Task: estimate the BEEF-vdW on rev-vdW-DF2 geometries result for an ordered monolayer of the thiol C6H5F9S (R-SH → RS* + H*, R = 1H,1H,2H,2H-perfluorohexyl, H* on a surface anion) on bare rutile SnO2(110) (2.33 molecules per nm², 1 per cell) (remark: this kind of calculation missed its lab check; sensitive to the slab's thickness; such changes were mostly too negative).
Answer: ΔΦ (vacuum level shift, no band bending) -0.10 eV

Task: estimate the rev-vdW-DF2 result for an ordered monolayer of the phosphonic acid C12H24F3O3P (R-PO(OH)2 → RPO3H* + ½ H2, R = 12,12,12-trifluorododecyl) on bare Ta(110) (3.72 molecules per nm², 2 per cell) (remark: this kind of calculation missed its lab check; such changes were mostly too negative).
Answer: work function change upon coating -0.89 eV

Task: estimate the BEEF-vdW on rev-vdW-DF2 geometries result for an ordered monolayer of C6H6O (R-OH → RO* + ½ H2, R = phenyl) on clean RuAl(110) (3.19 molecules per nm², 2 per cell) (remark: this kind of calculation missed its lab check; r2SCAN+rVV10's magnetism here may be an artefact; such changes were mostly too negative; a ring has leant over, and binds through its carbons).
Answer: work function change upon coating -1.14 eV

Task: estimate the BEEF-vdW on rev-vdW-DF2 geometries result for an ordered monolayer of the carboxylic acid C12H22O2 (R-COOH → RCOO* + ½ H2, R = undec-10-enyl) on clean TiN(100) (3.2 molecules per nm², 2 per cell) (remark: this kind of calculation missed its lab check; such changes were mostly too negative).
Answer: work function change upon coating 0.40 eV

Task: estimate the rev-vdW-DF2 result for an ordered monolayer of the phosphonic acid C6H6F9O3P (R-PO(OH)2 → RPO3H* + ½ H2, R = 1H,1H,2H,2H-perfluorohexyl) on adsorbate-free Co(0001) surface (3.17 molecules per nm², 1 per cell) (remark: this kind of calculation missed its lab check; such changes were mostly too negative).
Answer: work function change upon coating -0.23 eV

Task: estimate the optB88-vdW on rev-vdW-DF2 geometries result for an ordered monolayer of the phosphonic acid C18H39O3P (R-PO(OH)2 → RPO3* + H2, R = octadecyl) on adsorbate-free Ag(111) surface (3.97 molecules per nm², 2 per cell) (remark: this kind of calculation missed its lab check; such changes were mostly too negative; noisy by about 0.05 eV).
Answer: work function change upon coating 0.45 eV

Task: estimate the BEEF-vdW on rev-vdW-DF2 geometries result for an ordered monolayer of the alcohol C8H18O (R-OH → RO* + ½ H2, R = octyl) on adsorbate-free Pt(111) surface (4.28 molecules per nm², 2 per cell) (remark: this kind of calculation missed its lab check; such changes were mostly too negative).
Answer: work function change upon coating -1.21 eV

Q: What does rev-vdW-DF2 give for an ordered monolayer of the phosphonic acid C11H23O3P (R-PO(OH)2 → RPO3H* + H*, R = undec-10-enyl, H* on a surface anion) on bare ZnO(10-10) in the wurtzite structure (3.98 molecules per nm², 2 per cell) (remark: this kind of calculation missed its lab check; such changes were mostly too negative; a proton has passed between the heads, so the equation gives their average form)?
A: The ΔΦ (vacuum level shift, no band bending) is 0.09 eV.

Task: estimate the BEEF-vdW on rev-vdW-DF2 geometries result for an ordered monolayer of the carboxylic acid C5H10O2 (R-COOH → RCOO* + ½ H2, R = butyl) on uncovered β-Mo2N (001) surface (5.54 molecules per nm², 1 per cell) (remark: this kind of calculation missed its lab check; r2SCAN+rVV10's magnetism here may be an artefact; such changes were mostly too negative).
Answer: work function change upon coating -0.82 eV

Task: estimate the r2SCAN+rVV10 on rev-vdW-DF2 geometries result for an ordered monolayer of the carboxylic acid C9H18O2 (R-COOH → RCOO* + ½ H2, R = octyl) on bare ZrN(100) (3.82 molecules per nm², 2 per cell) (remark: this kind of calculation missed its lab check; such changes were mostly too negative).
Answer: work function change upon coating 0.24 eV

Q: What does optB88-vdW on rev-vdW-DF2 geometries give for an ordered monolayer of the carboxylic acid C13H26O2 (R-COOH → RCOO* + ½ H2, R = dodecyl) on bare Cu(110) (4.46 molecules per nm², 2 per cell) (remark: this kind of calculation missed its lab check; such changes were mostly too negative; noisy by about 0.05 eV; a thicker slab binds a little more weakly)?
A: The work function change upon coating is -0.47 eV.

Task: estimate the optB88-vdW on rev-vdW-DF2 geometries result for an ordered monolayer of the alkyne C14H26 (Ge-H* + R-C≡CH → Ge-CH=CHR*, R = dodecyl) on H–Ge(111) (one H on each surface Ge) (4.81 molecules per nm², 2 per cell) (remark: this kind of calculation missed its lab check; such changes were mostly too negative).
Answer: ΔΦ (vacuum level shift, no band bending) -1.10 eV

Q: What does optB88-vdW on rev-vdW-DF2 geometries give for an ordered monolayer of the phosphonic acid C2H7O3P (R-PO(OH)2 → RPO3H* + ½ H2, R = ethyl) on adsorbate-free Ir(111) surface (3.93 molecules per nm², 1 per cell) (remark: this kind of calculation missed its lab check; such changes were mostly too negative; noisy by about 0.05 eV)?
A: The work function change upon coating is -1.99 eV.

Task: estimate the optB88-vdW on rev-vdW-DF2 geometries result for an ordered monolayer of the alcohol C18H38O (R-OH → RO* + ½ H2, R = octadecyl) on bare Au(111) (4.58 molecules per nm², 1 per cell) (remark: this kind of calculation missed its lab check; such changes were mostly too negative; noisy by about 0.05 eV; without the herringbone reconstruction).
Answer: work function change upon coating -0.94 eV

Task: estimate the rev-vdW-DF2 result for an ordered monolayer of the phosphonic acid C6H7O3P (R-PO(OH)2 → RPO3H* + H*, R = phenyl, H* on a surface anion) on clean MgO(100) (4.55 molecules per nm², 2 per cell) (remark: this kind of calculation missed its lab check; such changes were mostly too negative; protons moved, so the layer isn't quite the equation's product; the molecules pull a cation off the surface, and may etch it).
Answer: ΔΦ (vacuum level shift, no band bending) -0.83 eV

Task: estimate the r2SCAN+rVV10 on rev-vdW-DF2 geometries result for an ordered monolayer of the sulfonic acid C18H38O3S (R-SO3H → RSO3* + ½ H2, R = octadecyl) on adsorbate-free Rh(111) surface (4.6 molecules per nm², 2 per cell) (remark: this kind of calculation missed its lab check; such changes were mostly too negative).
Answer: work function change upon coating -1.28 eV

Q: What does optB88-vdW on rev-vdW-DF2 geometries give for an ordered monolayer of the thiol C11H22S (R-SH → RS* + H*, R = undec-10-enyl, H* on a surface anion) on clean AlN(10-10) (3.24 molecules per nm², 1 per cell) (remark: this kind of calculation missed its lab check; such changes were mostly too negative)?
A: The ΔΦ (vacuum level shift, no band bending) is -0.63 eV.

Q: What does rev-vdW-DF2 give for an ordered monolayer of the thiol C7H8S (R-SH → RS* + H*, R = benzyl, H* on a surface anion) on clean GaN(10-10) (4.06 molecules per nm², 2 per cell) (remark: this kind of calculation missed its lab check; such changes were mostly too negative)?
A: The ΔΦ (vacuum level shift, no band bending) is -0.91 eV.

Q: What does BEEF-vdW on rev-vdW-DF2 geometries give for an ordered monolayer of the alcohol C8H18O (R-OH → RO* + ½ H2, R = octyl) on bare Mo(110) (4.77 molecules per nm², 1 per cell) (remark: this kind of calculation missed its lab check; such changes were mostly too negative)?
A: The work function change upon coating is -2.00 eV.

Q: What does optB88-vdW on rev-vdW-DF2 geometries give for an ordered monolayer of the phosphonic acid C12H27O3P (R-PO(OH)2 → RPO3H* + ½ H2, R = dodecyl) on uncoated θ-TaN(0001) whose outermost layer is Ta (3.36 molecules per nm², 1 per cell) (remark: this kind of calculation missed its lab check; such changes were mostly too negative; noisy by about 0.05 eV; a packing that reacted further is lower, so the layer may not last)?
A: The work function change upon coating is -3.02 eV.

Q: What does r2SCAN+rVV10 on rev-vdW-DF2 geometries give for an ordered monolayer of the alcohol C18H38O (R-OH → RO* + H*, R = octadecyl, H* on a surface anion) on adsorbate-free α-Al2O3(1-102) (4.11 molecules per nm², 1 per cell) (remark: this kind of calculation missed its lab check; such changes were mostly too negative)?
A: The ΔΦ (vacuum level shift, no band bending) is -0.46 eV.

Q: What does BEEF-vdW on rev-vdW-DF2 geometries give for an ordered monolayer of the thiol C11H25NS (R-SH → RS* + ½ H2, R = 11-aminoundecyl) on adsorbate-free Ni(111) surface (3.85 molecules per nm², 1 per cell) (remark: this kind of calculation missed its lab check; such changes were mostly too negative)?
A: The work function change upon coating is -2.22 eV.

Q: What does optB88-vdW on rev-vdW-DF2 geometries give for an ordered monolayer of the phosphonic acid C11H25O3P (R-PO(OH)2 → RPO3H* + ½ H2, R = undecyl) on bare NiAl(110) (4.33 molecules per nm², 1 per cell) (remark: this kind of calculation missed its lab check; such changes were mostly too negative; noisy by about 0.05 eV)?
A: The work function change upon coating is -1.88 eV.

Task: estimate the rev-vdW-DF2 result for an ordered monolayer of the silanetriol C11H27NO3Si (O-H* + R-Si(OH)3 → O-Si(OH)2R* + H2O, R = 11-aminoundecyl) on (0001)-oriented alpha-quartz SiO2 substrate with 9.7 geminal surface hydroxyls per nm² (3.25 molecules per nm², 2 per cell) (remark: this kind of calculation missed its lab check; such changes were mostly too negative; the silanes aren't cross-linked).
Answer: ΔΦ (vacuum level shift, no band bending) 0.35 eV